First-principles data

GGA-PBEsol gives the (100) surface of LaCoPO in P4/nmm (5.8 Å film) a magnetic moment of 0.00 μB/atom.